{"compound": "gaseous GeH2FCl", "system": "name: chlorofluorogermane", "method": "ωB97M-V//ωB97X-D3(BJ)", "Ge 4p share of the extra electron's orbital in the relaxed anion [%]": 45, "Ge 4s share of the extra electron's orbital in the relaxed anion [%]": 19, "Cl 3p share of the extra electron's orbital in the relaxed anion [%]": 18, "F 2p share of the extra electron's orbital in the relaxed anion [%]": 9, "H 1s share of the extra electron's orbital in the relaxed anion [%]": 6, "root-mean-square radius of the extra electron's orbital in the relaxed anion [Å]": 1.9}
{"compound": "gaseous GeH(OH)3", "system": "name: trihydroxygermane", "method": "ωB97M-V//ωB97X-D3(BJ)", "remark": "the ion is at best metastable", "Ge 4p share of the extra electron's orbital in the relaxed anion [%]": 34, "O 2p share of the extra electron's orbital in the relaxed anion [%]": 20, "Ge 4s share of the extra electron's orbital in the relaxed anion [%]": 19, "H 1s share of the extra electron's orbital in the relaxed anion [%]": 17, "share of the extra electron's orbital in the relaxed anion that lies outside the free atoms' occupied shells [%]": 8, "root-mean-square radius of the extra electron's orbital in the relaxed anion [Å]": 2.0}
{"compound": "gaseous GeMe(OH)2", "system": "name: dihydroxo(methyl)germanium", "method": "ωB97M-V//ωB97X-D3(BJ)", "Ge 4p share of the extra electron's orbital in the relaxed anion [%]": 41, "Ge 4s share of the extra electron's orbital in the relaxed anion [%]": 23, "C 2p share of the extra electron's orbital in the relaxed anion [%]": 12, "O 2p share of the extra electron's orbital in the relaxed anion [%]": 12, "H 1s share of the extra electron's orbital in the relaxed anion [%]": 6, "root-mean-square radius of the extra electron's orbital in the relaxed anion [Å]": 1.9}
{"compound": "gaseous GeMe(OMe)", "system": "name: methoxo(methyl)germanium", "method": "ωB97M-V//ωB97X-D3(BJ)", "Ge 4p share of the extra electron's orbital in the relaxed anion [%]": 88, "O 2p share of the extra electron's orbital in the relaxed anion [%]": 6, "root-mean-square radius of the extra electron's orbital in the relaxed anion [Å]": 2.2}